Calculated properties

- elementary step CH$_3$CCH* + * → CH$_3$CC* + H* on Ru(0001): optB88-vdW//rev-vdW-DF2 (remark: not checked against measurements) ΔE of reaction with adsorbates at infinite separation -0.07 eV
- the reaction CH3CH2CH2CH3* → CH3CH2CH2CH2* + H* on Ir(111): rev-vdW-DF2 (remark: not checked against measurements) ΔE of reaction with adsorbates at infinite separation -0.13 eV
- Rh(111) surface reaction cyclo[CH$_2$CH$_2$CH$_2$CHCHCH]* → 1,3-cyclohexadiene* + H*, chd: 1,3-cyclohexadiene: rev-vdW-DF2 (remark: not checked against measurements) ΔE of reaction with adsorbates at infinite separation -0.23 eV
- N$_2$H$_4$(a) → NH$_2$NH(a) + H(a) on the Mo(110) surface with a preadsorbed bromine density of 6.2 atoms/nm², surface cell area 1.12 nm²: optB88-vdW//rev-vdW-DF2 (remark: not checked against measurements) ΔE of reaction with adsorbates at infinite separation -0.98 eV